DFT results

* CuAu-ordered AlGaN2 in P-4m2: WC (remark: doubtful: it includes the strain energy of another functional's geometry) energy of mixing from AlN and GaN in the F-43m structure 0.679 meV/atom